Simulation summary

IrMn2S6 (P-1) | r2SCAN+rVV10 | mean Bader charge (Mn) 1.32 e | mean Bader charge (Ir) 0.65 e | mean Bader charge (S) -0.55 e
Sr4P2Te (Fd-3m) | r2SCAN+rVV10 | field gradient Vzz (Sr) -1.84 ×10²¹ V/m² | field gradient's asymmetry (Sr) 0.00 | quadrupole coupling size (Sr) 13.6 MHz | highest NQR line (Sr) 2.26 MHz | field gradient Vzz (P) -1.49 ×10²¹ V/m² | field gradient's asymmetry (P) 0.00